Calculated properties

Compound  Functional  Remark  Result
Ir(001)/C(0001) (graphite type)  r2SCAN+rVV10  this method failed its lab check  interfacial work of separation 0.70 J/m2; work of adhesion (limited to the metal's work of cohesion) 0.70 J/m2; Young's contact angle 143 °
BaMg2As2(0001)/Sr2ZnN2(001)  r2SCAN+rVV10  -  interfacial work of separation 1.41 J/m2; minimum atom–atom distance between film and substrate 2.04 Å; interface dipole 2.47 eV